First-principles data

Formula & System & Theory & Remark & Result \\
\hline
Er-doped m-Hf$_{0.5}$Zr$_{0.5}$O$_2$ (P21/c), 6.25 cat% Er, with 1.56% compensating O vacancies & zero stress, one Hf$_{15}$Zr$_{15}$Er$_2$O$_{63}$ special quasirandom structure (SQS) & r2SCAN+rVV10 & - & effective coordination number of Er 6.8; mean bond length of Er 2.260 Å; effective coordination number of Hf 6.6; mean bond length of Hf 2.123 Å; effective coordination number of Zr 6.6; mean bond length of Zr 2.137 Å \\
HfO$_2$ in the tetragonal P42/nmc structure with Er replacing 18.8% of the cations, charge-balanced by vacancies on 4.69% of the O sites & zero stress, one Hf$_{26}$Er$_6$O$_{61}$ special quasirandom structure (SQS) & r2SCAN+rVV10 & the tetragonal cell is distorted, and is tetragonal only on average; nearer to cubic than to tetragonal & effective coordination number of Er 7.2; mean bond length of Er 2.305 Å; effective coordination number of Hf 6.7; mean bond length of Hf 2.136 Å; effective coordination number of O 3.5; mean bond length of O 2.157 Å \\
orthorhombic antipolar ZrO$_2$ (space group No. 61, Pbca) containing erbium on 18.8% of its cation sites and charge-balancing oxygen vacancies on 4.69% of its O sites & zero stress, one Zr$_{26}$Er$_6$O$_{61}$ special quasirandom structure (SQS) & r2SCAN+rVV10 & the antipolar phase is strongly distorted; a more distorted form of the stress-free antipolar phase is lower & effective coordination number of Er 6.8; mean bond length of Er 2.287 Å; effective coordination number of Zr 6.6; mean bond length of Zr 2.142 Å; effective coordination number of O 3.4; mean bond length of O 2.162 Å \\
erbium-doped ZrO$_2$ in the polar Pca2_1 phase, Er on 6.25% of cation sites with compensating V_O on 1.56% of O sites & (111) film, biaxial strain ε = 0%, one quasi-random cation arrangement in a Zr$_{30}$Er$_2$O$_{63}$ cell & r2SCAN+rVV10 & - & effective coordination number of Er 6.4; mean bond length of Er 2.251 Å; effective coordination number of Zr 6.6; mean bond length of Zr 2.144 Å; effective coordination number of O 3.4; mean bond length of O 2.148 Å \\
tetragonal (P42/nmc) ZrO2 with Er on 6.25% of the cation sites and compensating vacancies on 1.56% of the O sites & stress-free, one quasi-random Zr30Er2O63 cell & r2SCAN+rVV10 & - & effective coordination number of Er 7.7; mean bond length of Er 2.308 Å; effective coordination number of Zr 6.8; mean bond length of Zr 2.159 Å; effective coordination number of O 3.4; mean bond length of O 2.166 Å \\
polar orthorhombic (Pca21) HfO2 with Er on 6.25% of the cation sites and compensating vacancies on 1.56% of the O sites & (001) film at -2% biaxial strain, one quasi-random Hf30Er2O63 cell & r2SCAN+rVV10 & - & effective coordination number of Er 6.3; mean bond length of Er 2.228 Å; effective coordination number of Hf 6.7; mean bond length of Hf 2.113 Å; effective coordination number of O 3.4; mean bond length of O 2.116 Å \\
Hf$_{0.5}$Zr$_{0.5}$O$_2$ in the tetragonal P42/nmc structure with Er replacing 6.25% of the cations, charge-balanced by vacancies on 1.56% of the O sites & coherent with the (001) plane of the polar phase at -2% biaxial strain, in its own most stable orientation, one SQS supercell (Hf$_{15}$Zr$_{15}$Er$_2$O$_{63}$) & r2SCAN+rVV10 & - & effective coordination number of Er 7.8; mean bond length of Er 2.295 Å; effective coordination number of Hf 6.7; mean bond length of Hf 2.128 Å; effective coordination number of Zr 7.0; mean bond length of Zr 2.154 Å \\
oxygen-deficient Er-doped rutile TiO$_2$ (2 Ti-site Er and 1 O vacancy in 8 f.u.) & zero-stress geometry, most favorable configuration found, SG Imm2 & r2SCAN+rVV10 & not checked against measurements & effective coordination number of Er 5.9; largest displacement of Er from its ideal site 0.14 Å; largest displacement of O from its ideal site 0.24 Å \\